DFT results

In2SiO5 [Pnnm]
functional: hybrid DFT (HSE06)
calculated band-gap energy: 3.9 eV